DFT results

1. amorphous In-Ga-Zn oxide (In:Ga:Zn = 1:3:6), Zn atom (neighbours O at 1.92, 2.00 and 2.45 Å; H at 1.61 Å; nearest metal Zn at 2.75 Å; 1.61 Å from the defect) at an O vacancy with one H 2.5 Å away (charge -1; as H on metal; the missing O was bonded to 1 Ga and 2 Zn; the metals nearest to the vacant site are Zn at 1.3 Å, Ga at 1.7 Å, Ga at 2.8 Å, Zn at 2.9 Å and Zn at 3.4 Å): HSE06 on r2SCAN geometries (remark: such values missed their lab check; a learned potential made the glass; metals trap two of the electrons, and in HSE06 such forms are almost never as stable as charge +1) ⁶⁷Zn C_Q 34.6 MHz, EFG asymmetry parameter η 0.61
2. non-crystalline Ga-Zn oxide of metal composition Ga:Zn = 1:2, Zn atom (with a share of the trapped electrons; neighbours O at 1.88 and 2.01 Å; nearest metal Ga at 2.34 Å; 1.53 Å from the defect) at an O vacancy (charge 0; the missing O was bonded to 2 Ga and 1 Zn; nearest metals Zn at 1.5 Å, Ga at 1.9 Å, Ga at 2.4 Å, Ga at 2.9 Å and Zn at 3.2 Å): HSE06 on r2SCAN geometries (remark: such values missed their lab check; a learned potential made the glass; includes a lasting rearrangement of the glass) ⁶⁷Zn C_Q 48.8 MHz, EFG asymmetry parameter η 0.36
3. amorphous InGaZnO4 of low density (5.24 g/cm³), Zn atom (with a share of the trapped electrons; neighbours O at 2.01, 2.02 and 2.03 Å; nearest metal Zn at 2.56 Å; 1.86 Å from the defect) at an O vacancy with one H 3.7 Å away (charge -1; as H on metal; the missing O was bonded to 1 In and 2 Zn; the metals nearest to the vacant site are In at 1.7 Å, Zn at 1.8 Å, Zn at 1.9 Å, Zn at 2.5 Å and Zn at 3.2 Å): LAK on r2SCAN geometries (remark: such values missed their lab check; a learned potential made the glass; metals trap two of the electrons, and in HSE06 such forms are almost never as stable as charge +1) ⁶⁷Zn C_Q -10.5 MHz, EFG asymmetry parameter η 0.83
4. amorphous In-Ga-Zn oxide (In:Ga:Zn = 5:1:6), Zn atom (bonded to 4 O; 2.68 Å from the defect) at an O vacancy with one H 2.1 Å away (charge -1; as H on metal; the missing O was bonded to 2 In and 2 Zn; the metals nearest to the vacant site are In at 1.4 Å, Zn at 2.2 Å, Zn at 2.6 Å, Zn at 2.7 Å and In at 2.7 Å): DFT (r2SCAN) (remark: such values missed their lab check; a learned potential made the glass; the structure isn't a minimum in HSE06; it may ionize in a larger cell; metals trap two of the electrons, and in HSE06 such forms are almost never as stable as charge +1; the sign means little, as η is near 1) ⁶⁷Zn C_Q 12.6 MHz, EFG asymmetry parameter η 0.98
5. amorphous multicomponent oxide with In, Ga and Zn cations in a mole ratio of 2:3:1, Zn atom (bonded to 4 O; 3.35 Å from the defect) at an O vacancy with one H 5.5 Å away (charge +1; as H on metal; the missing O was bonded to 1 In and 2 Ga; the metals nearest to the vacant site are Ga at 1.8 Å, Ga at 2.1 Å, In at 2.3 Å, Ga at 2.8 Å and Ga at 3.3 Å): DFT (r2SCAN) (remark: such values missed their lab check; a learned potential made the glass) ⁶⁷Zn C_Q -21.9 MHz, EFG asymmetry parameter η 0.89
6. amorphous In-Ga-Zn oxide (In:Ga:Zn = 2:1:2), Zn atom (neighbours O at 1.85, 1.86 and 1.99 Å; nearest metal Zn at 2.86 Å; 1.99 Å from the defect) at an O vacancy (charge +2; the missing O was bonded to 3 In and 1 Zn; nearest metals Zn at 2.0 Å, In at 2.2 Å, In at 2.6 Å, Zn at 2.8 Å and In at 3.2 Å): LAK on r2SCAN geometries (remark: such values missed their lab check; a learned potential made the glass) ⁶⁷Zn C_Q 52.8 MHz, EFG asymmetry parameter η 0.57
7. non-crystalline In-Zn oxide of metal composition In:Zn = 1:1, Zn atom (bonded to 4 O at 1.97 to 2.15 Å), quenched, defect-free, sample ID 6: r2SCAN with semicore states (remark: such values missed their lab check; a learned potential made the glass) ⁶⁷Zn C_Q 22.7 MHz
8. non-crystalline Ga-Zn oxide of metal composition Ga:Zn = 2:1, Zn atom (bonded to 4 O; 3.35 Å from the defect) at interstitial H (charge -1; as a hydroxyl; nearest metals Ga at 2.5 Å, Ga at 2.5 Å, Ga at 2.6 Å, Ga at 3.0 Å and Ga at 3.1 Å): HSE06 on r2SCAN geometries (remark: such values missed their lab check; a learned potential made the glass; metals trap two of the electrons; includes a lasting rearrangement of the glass) ⁶⁷Zn C_Q 17.3 MHz